Computed values

Crystal  Space group  Method  Remark  Heat of formation [eV atom⁻¹]
MgYPt4Al2  R-3m  HSE06  doubtful: it includes the strain energy of another functional's geometry  -1.16
hexagonal perovskite cesium vanadium trichloride  -  mBEEF  not the ground state; doubtful: it includes the strain energy of another functional's geometry  -2.02